Simulation summary

According to r²SCAN, an ordered alloy with zinc at a site fraction x = 1/8 on the aluminum sublattice of aluminium nitride [P63mc] (wurtzite, charge-neutral Al7ZnN8 supercell, space group P3m1, uniaxial tension along [0001], other stress components relaxed) has a transverse strain (perpendicular to the load and to [2-1-10], at 15% tensile strain) of -1.5 %, a transverse strain (perpendicular to the load and to [2-1-10], at 15.6% tensile strain) of -1.5 % and a transverse strain (perpendicular to the load and to [2-1-10], at 15.9% tensile strain) of -1.5 %. At the r²SCAN level, ruthenium metal [P63/mmc] ([10-11] tensile deformation with full transverse and shear relaxation) shows a transverse strain (along [-12-10], at 1% tensile strain) of -0.2 %, a transverse strain (along [-12-10], at 2.5% tensile strain) of -0.5 %, a transverse strain (along [-12-10], at 5% tensile strain) of -1.0 %, a transverse strain (along [-12-10], at 7.5% tensile strain) of -1.4 %, a transverse strain (along [-12-10], at 8.8% tensile strain) of -1.6 % and a transverse strain (along [-12-10], at 10% tensile strain) of -1.8 %. At the r²SCAN level, titanium mononitride [Fm-3m] ([221] tensile deformation with full transverse and shear relaxation) (remark: past the first instability in r2SCAN) shows a transverse strain (perpendicular to the load and to [1-10], at 30% tensile strain) of -5.4 %, a transverse strain (perpendicular to the load and to [1-10], at 32.5% tensile strain) of -5.8 %, a transverse strain (perpendicular to the load and to [1-10], at 35% tensile strain) of -6.0 % and a transverse strain (perpendicular to the load and to [1-10], at 37.5% tensile strain) of -6.3 %. At the r²SCAN level, an ordered alloy with gallium at a site fraction x = 1/4 on the indium sublattice of indium(III) phosphide [F-43m] (In3GaP4 (P-43m), uncharged cell, stretched in the [111] direction with all other strains free to relax) shows a transverse strain (perpendicular to the load and to [1-10], at 13.2% tensile strain) of -1.8 %, a transverse strain (perpendicular to the load and to [1-10], at 14.1% tensile strain) of -1.8 %, a transverse strain (perpendicular to the load and to [1-10], at 14.6% tensile strain) of -1.9 %, a transverse strain (perpendicular to the load and to [1-10], at 14.8% tensile strain) of -1.9 % and a transverse strain (perpendicular to the load and to [1-10], at 15% tensile strain) of -1.9 %. According to r²SCAN, Si [Fd-3m] (in compression along [111], other stresses relaxed) has a transverse strain (along [1-10], at 0.8% compressive strain) of 0.1 %, a transverse strain (along [1-10], at 2% compressive strain) of 0.4 %, a transverse strain (along [1-10], at 4% compressive strain) of 0.7 %, a transverse strain (along [1-10], at 6% compressive strain) of 1.2 %, a transverse strain (along [1-10], at 8% compressive strain) of 1.6 % and a transverse strain (along [1-10], at 10% compressive strain) of 2.0 %. At the r²SCAN level, CoSi2 [Fm-3m] (fluorite-type structure, in compression along [111], other stresses relaxed) shows a transverse strain (perpendicular to the load and to [1-10], at 0.8% compressive strain) of 0.2 %, a transverse strain (perpendicular to the load and to [1-10], at 2% compressive strain) of 0.6 %, a transverse strain (perpendicular to the load and to [1-10], at 4% compressive strain) of 1.1 % and a transverse strain (perpendicular to the load and to [1-10], at 6% compressive strain) of 1.7 %. At the r²SCAN level, Ta [Im-3m] (under a constant hydrostatic pressure of 8 GPa, in tension along [111], other stresses relaxed, stress and strain counted from the hydrostatic state) (remark: past the first instability in r2SCAN) shows a transverse strain (perpendicular to the load and to [1-10], at 22.5% tensile strain) of -6.3 %, a transverse strain (perpendicular to the load and to [1-10], at 25% tensile strain) of -6.8 %, a transverse strain (perpendicular to the load and to [1-10], at 27.5% tensile strain) of -7.2 %, a transverse strain (perpendicular to the load and to [1-10], at 30% tensile strain) of -7.6 %, a transverse strain (perpendicular to the load and to [1-10], at 32.5% tensile strain) of -8.1 % and a transverse strain (perpendicular to the load and to [1-10], at 35% tensile strain) of -8.5 %. At the r²SCAN level, iridium [Fm-3m] ([110] tensile deformation with full transverse and shear relaxation) (remark: past the first instability in r2SCAN) shows a transverse strain (perpendicular to the load and to [001], at 8.8% tensile strain) of -1.1 %, a transverse strain (perpendicular to the load and to [001], at 10% tensile strain) of -1.2 %, a transverse strain (perpendicular to the load and to [001], at 11.2% tensile strain) of -1.4 % and a transverse strain (perpendicular to the load and to [001], at 12.5% tensile strain) of -1.6 %. According to r²SCAN, gallium(III) arsenide [F-43m] (constant hydrostatic P = −2 GPa, tension ∥ [100], other σ_ij relaxed, σ and ε referenced to the state under P alone) has a transverse strain (perpendicular to the load and to [010], at 1% tensile strain) of -0.3 %, a transverse strain (perpendicular to the load and to [010], at 2.5% tensile strain) of -0.7 %, a transverse strain (perpendicular to the load and to [010], at 5% tensile strain) of -1.2 %, a transverse strain (perpendicular to the load and to [010], at 7.5% tensile strain) of -1.7 %, a transverse strain (perpendicular to the load and to [010], at 10% tensile strain) of -2.1 % and a transverse strain (perpendicular to the load and to [010], at 12.5% tensile strain) of -2.5 %.